Formula; Symmetry; Method; Energy of mixing from GaN and InN in the F-43m structure [meV/atom]
ordered In₀.₇₅Ga₀.₂₅N; P4̄3m; PET-MAD-S 1.6+D3(BJ) (machine-learned potential); 30.72